First-principles data

We ran r2SCAN on HSE06 geometries on the C–Be complex (CN–BeAl) in w-aluminum nitride (charge +1, spin 1/2, about Cs symmetry, nucleus: Al with 4 N at 1.88 to 1.90 Å, 4.93 Å from the atom with the most spin, mean of 2 alike) (remark: this charge is never the stable one) and found that its ²⁷Al quadrupolar coupling constant is 1.90 MHz and its integrated spin magnetization in the atom's Voronoi volume is 0.005 electrons. We ran r2SCAN on HSE06 geometries on the Mg–Ca complex (MgAl–CaAl) in alpha-alumina (charge -1, spin 1/2, about C1 symmetry, nucleus: Al with 6 O at 1.85 to 1.98 Å, 1.85 Å from the atom with the most spin) and found that its ²⁷Al quadrupolar coupling constant is -1.88 MHz and its integrated spin magnetization in the atom's Voronoi volume is -0.003 electrons.